At the r2SCAN+rVV10 level, RbAc5Se8 in I-4 shows an average volume of rubidium atoms by Bader partitioning of 23.8 Å³, an average volume of actinium atoms by Bader partitioning of 25.1 Å³ and an average volume of selenium atoms by Bader partitioning of 33.6 Å³.
At the DFT (r2SCAN) level, AgBi4F13 in I-4 shows an electron effective mass mn* (density of states) of 9.5 m_0, an effective density of states in the conduction band at room temperature of 7.3e+20 cm^-3, a ΔE to next CB of 0.35 eV, a hole eff. mass of 44 m_0, a valence band DOS mass of 36 m_0 and an effective density of states in the valence band at room temperature of 5.5e+21 cm^-3.
According to r2SCAN+U+rVV10, CdI2-type vanadium(II) iodide in P-3m1, trigonal has a rate of change of the band gap with pressure of -43.0 meV/GPa, a calculated volume deformation potential of the band gap aV of 0.79 eV, a calculated change in the smallest direct energy gap per unit volumetric strain of 0.48 eV, a normalized volume derivative of the magnetic moment, (V/M)(dM/dV) of 0.05 and a bulk modulus of elasticity of 18.4 GPa. When VI2 (P-3m1) is measured, the bulk modulus is 27.4 GPa.
According to DFT (r2SCAN), the Sc-Ni-In compound Sc2Ni2In in Cmmm, orthorhombic has a mean net atomic charge of Sc from Bader analysis of 1.52 e, a mean net atomic charge of Ni from Bader analysis of -1.12 e and a mean net atomic charge of In from Bader analysis of -0.80 e.
According to DFT (r2SCAN), Li2Mg2PdCuSn2 in P-4m2, tetragonal has a minimum Cu–Sn interatomic distance of 2.76 Å, a minimum Li–Sn interatomic distance of 2.76 Å, a minimum Li–Mg interatomic distance of 2.77 Å and a minimum Mg–Pd interatomic distance of 2.77 Å.
According to DFT (r2SCAN), Rb3Pu(PO4)2 in C2/m, monoclinic has an electron effective mass m* of 19.00 m_0.
According to DFT (r2SCAN), Ba3Ge2B6O16 in P-1 has a shear modulus of 43.5 GPa, a Young's modulus (Y) of 111 GPa, a ν of 0.27, a crystal density of 4.54 g cm⁻³, a bulk modulus of elasticity of 78.7 GPa and an A^U of 1.2.
According to DFT (r2SCAN), Sc10Si3As3 in P-62m, hexagonal has an electric field gradient Vzz at Si of 2.80 ×10²¹ V/m², an asymmetry parameter η of the Si EFG tensor of 0.14, an electric field gradient Vzz at As of 6.61 ×10²¹ V/m², an asymmetry parameter η of the As EFG tensor of 0.17, a magnitude of the As quadrupole coupling constant of 49.7 MHz and a frequency of the uppermost As NQR line of 25.0 MHz.